Calculated properties

CaFeSi2O6 (P-1) | r²SCAN+U | average net Bader charge per Ca atom: 1.64 e | average net Bader charge per Fe atom: 1.51 e | average net Bader charge per Si atom: 3.32 e | average net Bader charge per O atom: -1.63 e
CaBiS2Cl (C2/m) | r²SCAN+rVV10 | energy above the convex hull: 21 meV/atom | cohesive energy per atom: 3.99 eV/atom | ρ: 4.45 g/cc | ΔE_f with SOC: -1.483 eV/atom
intermetallic NiAgIn4 (P4/mmm) | r2SCAN meta-GGA | real part of the dielectric function at 633 nm: -0.76 | imaginary relative permittivity (2nk) at 633 nm: 29
intermetallic Ti2Pd5Pt (Pbam) | r2SCAN meta-GGA | optical absorption per unit volume of a small spherical particle in water between 400 and 700 nm: 7.8 μm²/μm³ | optical absorption per unit volume of a small spherical particle in water between 700 and 1350 nm: 1.8 μm²/μm³
Sc3RhAl3Ge2 (P-62m) | r2SCAN meta-GGA | Rh–Al nearest-neighbor distance: 2.57 Å | Al–Ge nearest-neighbor distance: 2.60 Å | Sc–Rh nearest-neighbor distance: 2.76 Å
palladium germanide (Pd2Ge) (Pnma) | r2SCAN meta-GGA | mean Pd Bader volume: 16.3 Å³ | mean Ge Bader volume: 13.0 Å³
silver copper indium telluride (AgCuIn2Te4) (I-42m) | r²SCAN+rVV10 | number of electrons in occupied 5p states per In atom: 1.7 | number of electrons in occupied 5s states per Te atom: 1.7 | occupied Te 5s band center relative to the valence band maximum: -11.54 eV | number of electrons in occupied 5p states per Te atom: 4.5 | occupied Te 5p band center relative to the valence band maximum: -3.01 eV
orthorhombic CuSrO2 | r2SCAN meta-GGA | bulk/shear modulus ratio: 2.09 | longitudinal wave speed c_L: 5.58 km/s | transverse sound velocity: 3.01 km/s | average acoustic velocity: 3.36 km/s | Debye temperature θ_D: 413 K | minimum lattice contribution to the thermal conductivity: 1.1 W/m-K
Ca4DyO10B3 (Cm) | r2SCAN meta-GGA | splitting of the top two valence bands: 0.14 eV
rubidium uranium chloride (Rb2UCl5) (Pnma) | HSE06 hybrid DFT | calculated E_g: 3.29 eV
potassium thallium platinum oxide (K3Tl3PtO8) (R-3m) | r2SCAN meta-GGA | number of electrons in occupied 5d states per Pt atom: 7.6 | occupied Pt 5d band center relative to the valence band maximum: -3.41 eV | number of electrons in occupied 2p states per O atom: 4.9 | occupied O 2p band center relative to the valence band maximum: -2.49 eV
FeYbON (Pca2_1) | r2SCAN meta-GGA | ΔE_f: -1.58 eV/atom
La2WMoC3 (Cm) | r2SCAN meta-GGA | DOS at E_F with SOC: 0.31 per eV per atom
Sc4C2Bi (R-3m) | r2SCAN meta-GGA | compression modulus: 90 GPa
Bi6CdO20P4 (P-1) | r2SCAN meta-GGA | energy above the convex hull: 0.0 meV/atom | cohesive energy per atom: 4.69 eV/atom | ρ: 7.20 g/cc | ΔE_f with SOC: -1.845 eV/atom
gold indium phosphide (AuInP2) (C2/m) | r2SCAN meta-GGA | real part of the dielectric function at 633 nm: 0.20 | imaginary relative permittivity (2nk) at 633 nm: 21